Computed values

The reaction O-H* + Ta(NMe2)5 → O-Ta(NMe2)4* + HNMe2 (first ligand exchange) on non-crystalline HfO2 with 6.7 surface OH per nm² (1.19 nm² surface cell) was studied in HSE06-D3(BJ)//r²SCAN+rVV10 (remark: not checked against measurements; one patch of a glass that a learned potential made), where its E_rxn (separated products vs. separated reactants) equals -1.80 eV, its reaction energy at the most stable site found, from separated reactants to separated products equals -2.24 eV, its energy of the adsorbed products relative to the separated reactants, before desorption equals -1.95 eV and its energy cost of desorbing the gaseous product from the surface equals 0.15 eV.

the gas-phase ion-pair formation e⁻ + HfCp2(NH2)2 → HfCp(NH2)2⁺ + Cp⁻ + e⁻ was studied in r²SCAN-D4//ωB97X-D3(BJ) (remark: not checked against measurements), where its E_th (thermochemical, 0 K) equals 7.65 eV.

Within DD-r²SCAN, the Zr(Al) defect in corundum (Al2O3) (minimum-energy configuration at every charge state) (remark: not checked against measurements) is found to have an E(+1/0) - E_VBM of 7.21 eV, a dε(+1/0)/dP, referenced to the VBM of 10 meV/GPa and a d(E_C − E_T)/dp, +1/0 level of 40 meV/GPa.

Within PBEsol + Boltzmann transport with a constant relaxation time, fluorite-type PtGa2 (Fm-3m) (r2SCAN structure) (remark: the same calculation in r2SCAN missed its lab check on Hall coefficients for a constant mean free path) is found to have an ordinary Hall effect (OHE) coefficient at 295 K (weak field, negative for electrons) of 1.28 ×10⁻¹⁰ m³/C.

The W(i) defect in W5Si3 (I4/mcm) was studied in RPBE + transition-state theory with r²SCAN vibrations (remark: the same calculation in r2SCAN missed its lab check on diffusion in compounds; its lowest form is W on Si's site plus Si interstitial; a lower path may exist), where its log10 D_defect (cm²/s) at 300 °C, in-plane (⊥ c) equals -19.6.

the reaction MoCp(NH)* → Mo(Cp)* + NH* on Mo/N-terminated β-Mo2N(001) was studied in optB88-vdW//rev-vdW-DF2 (remark: the same calculation in rev-vdW-DF2 missed its lab check), where its E_TS − E_IS, with the adsorbed reactant as initial state equals 1.05 eV.

Within a collision-limit estimate on CCSD(T)//PBE0-D3(BJ), the gas-phase reaction BiEt2 → BiEt + Et (remark: not checked against measurements) is found to have a log10 of the upper-bound first-order rate constant (s⁻¹) in the high-pressure limit at 200 °C of 2.3, a log10 of the upper-bound first-order rate constant (s⁻¹) in the high-pressure limit at 300 °C of 5.3 and a log10 of the upper-bound first-order rate constant (s⁻¹) in the high-pressure limit at 400 °C of 7.4.

Within r²SCAN on HSE06 geometries, a vacancy of N next to interstitial H in Si2N2O (Cmc21) (charge +1, spin 1/2, about C1 symmetry, nucleus: O with 2 Si at 1.59 to 1.64 Å, 4.62 Å from the atom with the most spin) (remark: this charge is never the stable one) is found to have a ¹⁷O quadrupole coupling constant of -4.74 MHz and an atomic spin population (Voronoi partitioning) of 0.034 electrons.

Within a mean-field microkinetic model on optB88-vdW//rev-vdW-DF2 (worse than guessing on published processes), thermal ALD of Ir on Ir(111) from Ir(acac)(CO)2, then O3 (doses: 10 Pa for 2 s then 100 Pa for 10 s, with 5 s purges, acac: acetylacetonate) (remark: this model missed its lab check; the model has no sink for the precursor's carbon, so any that stays limits growth; saturation is unsure, as dense layers rebuild the surface; no growth of Ir, with solid IrO2 favoured; that may be false, as this functional puts deposition too far uphill) is found to have a net Ir deposition per ALD cycle at 100 °C of 0.00 atoms/nm².

EtNH2 adsorbed on α-quartz SiO2(0001) with 9.7 geminal silanols per nm² (molecular adsorbate, areal density 0.70 nm⁻²) was studied in HSE06-D3//r²SCAN+rVV10 (remark: the same calculation in r2SCAN+rVV10 missed its lab check), where its adsorption energy, negative when adsorption is favourable equals -0.78 eV.

Within r²SCAN-D4/SMD//B3LYP-D4, the aqueous oxidation of the Si-Si bond of Si(SiH3)F2-SiH3 (a cluster model of silicon) by ClO⁻ (3 further explicit waters, etchant at 1 mol/L, an alternative to the lowest path found, multistep oxidation) (remark: this method missed its lab check) is found to have a maximum Gibbs energy rise from the reactants or any minimum to a later transition state at 25 °C of 32.5 kJ/mol.

A nearest-neighbor Al(Si)–Co(i) pair in diamond cubic Si (Fd-3m) (defect charge 0, point group C3v) was studied in RPBE at r²SCAN's lattice (remark: further local modes may be missing), where its ⟨d(Al–Si)⟩ (defect Al, 4 neighbors, 64-site cell) equals 2.443 Å.

An O atom (bonded to 2 In, 1 Ga and 1 Zn; 2.77 Å from the defect) at an O vacancy holding one H (charge -1; as H on metal; the missing O was bonded to 1 In, 1 Ga and 2 Zn; nearest metals Zn at 1.6 Å, In at 2.0 Å, In at 2.2 Å, Zn at 2.3 Å and Ga at 3.0 Å) in amorphous multicomponent oxide with In, Ga and Zn cations in a mole ratio of 4:2:3 was studied in r2SCAN (remark: such values missed their lab check; a learned potential made the glass; it may ionize in a larger cell; metals trap two of the electrons, and in HSE06 such forms are almost never as stable as charge +1), where its C_Q(¹⁷O) equals 1.90 MHz and its electric-field-gradient (EFG) asymmetry η equals 0.63.

Within r2SCAN, an O atom (bonded to 2 In, 1 Ga and 1 Zn; 3.61 Å from the defect) at interstitial H (charge -1; as a hydroxyl; nearest metals Zn at 2.3 Å, Zn at 2.6 Å, Zn at 2.6 Å, In at 2.7 Å and Ga at 3.0 Å) in amorphous multicomponent oxide with In, Ga and Zn cations in a mole ratio of 5:1:3 (remark: such values missed their lab check; a learned potential made the glass; it may ionize in a larger cell; metals trap two of the electrons, and in HSE06 such forms are almost never as stable as charge +1) is found to have a C_Q(¹⁷O) of 2.33 MHz and an electric-field-gradient (EFG) asymmetry η of 0.51.

Within rev-vdW-DF2, adsorbed CH3N(CH)CCH on Al/Co-terminated CoAl(110) is found to have a shortest adsorbate-to-substrate C–Co bond distance of 1.88 Å, a shortest adsorbate-to-substrate C–Al bond distance of 2.06 Å, a C-C bond length of the adsorbed species of 1.38 Å and a maximum C-N bond length within the adsorbate of 1.46 Å.

Within LAK + Boltzmann transport with a constant mean free path, Ir3ScB4 (P6_3/m) (r2SCAN lattice parameters and atomic positions) (remark: the same calculation in r2SCAN missed its lab check) is found to have an apparent charge-carrier density from the modulus of the mean Hall constant at 295 K of 0.233 ×10²² cm⁻³ and a μ_H/λ at 295 K (mean free path λ in nm) of 4.74 cm²/Vs.

A Zn atom (bonded to 4 O; 3.86 Å from the defect) at an O vacancy (charge 0; the missing O was bonded to 1 Ga and 3 Zn; nearest metals Zn at 1.5 Å, Ga at 1.6 Å, Zn at 2.2 Å, Zn at 2.6 Å and Zn at 2.8 Å) in amorphous multicomponent oxide with In, Ga and Zn cations in a mole ratio of 1:1:4 was studied in r2SCAN (remark: not checked against measurements; a learned potential made the glass; includes a lasting rearrangement of the glass; with the core hole its sign may differ), where its ΔE_B(Zn 1s, initial state) with respect to the pristine-film Zn average equals 0.12 eV and its change in the atom's initial-state Zn 1s binding energy on introducing the defect equals -0.03 eV.

substitutional F at the O site in a-InGaZnO with In:Ga:Zn = 2:1:2 (O site with d(O–Zn) = 1.97 Å and d(O–In) = 2.04, 2.09 Å in the defect-free cell, ε_F at CBM, μ = ½E(F2) and ½E(O2)) was studied in r2SCAN (remark: a learned potential made the glass; not checked against measurements; one site in one model), where its defect formation energy E^f[X^q] for q = +1 equals -1.63 eV.

a parallel bilayer of WSe2 in AbA BcB stacking (at +2% biaxial strain, sites lettered from the bottom, anions in capitals) was studied in HSE06 on r²SCAN+rVV10 geometries (remark: not checked against measurements), where its calculated E_gap equals 1.44 eV.

Within harmonic transition-state theory on rev-vdW-DF2, the decomposition of surface-bound CHCHCHC to surface-bound CCHCHC and hydrogen adatom on Ni(111) (remark: this method missed its lab check on barriers) is found to have a log10 of the forward rate constant in s⁻¹ at 200 °C of 8.8, a log10 of the forward rate constant in s⁻¹ at 300 °C of 9.6, a log10 of the forward rate constant in s⁻¹ at 400 °C of 10.2 and a common logarithm of the rate constant of the back reaction in s⁻¹ per site, at 300 °C and unit coverages of 8.3.

Within optB88-vdW//r²SCAN+rVV10, the reaction RuCpEt(CO)2 → Ru(C5H5)Et(CO)* + CO* (RuCpEt(CO)2 = dicarbonyl(cyclopentadienyl)(ethyl)ruthenium) on bare Pt(111) (1.07 nm² cell) (remark: r2SCAN+rVV10 missed its lab check on barriers; its electronic state is in doubt) is found to have an activation barrier from the adsorbed state of 0.40 eV and an E_TS relative to the separated reactants of -1.78 eV.

SiH2 adsorbate on the clean (111) surface of rhodium (molecular adsorbate, areal density 1.01 nm⁻²) was studied in vdW-DF2 (remark: the same calculation in r2SCAN+rVV10 missed its lab check; partly dissociated, with a bond stretched by over 18%; at best metastable, as a reacted form is lower in r2SCAN+rVV10), where its adsorption energy, negative when adsorption is favourable equals -3.11 eV.

The O atom (of those within 4 Å) whose 1s level changes most at interstitial H (charge -1) in amorphous multicomponent oxide with In, Ga and Zn cations in a mole ratio of 3:1:1 was studied in LAK ΔSCF on r²SCAN geometries (remark: not checked against measurements; a learned potential made the glass; without the cell's charged background, about 0.2 eV higher per unit of positive charge; most sites include a lasting rearrangement of the glass; most sites probably have a lower form), where its mean shift in O 1s core-electron binding energy (ΔCEBE) across 16 sites, measured from the oxygen average in the defect-free film equals -0.39 eV, its E_b(O 1s, lowest of 16 sites) − E_b(O 1s, defect-free film mean) equals -0.91 eV and its O 1s core-level binding energy shift relative to the O average in the defect-free film (maximum over 16 sites) equals 0.71 eV.

Within B2GP-PLYP-D3(BJ)//ωB97X-D3(BJ), the gas-phase DEA reaction e⁻ + SbH → Sb + H⁻ (remark: not checked against measurements) is found to have an E_th (thermochemical, 0 K) of 1.90 eV.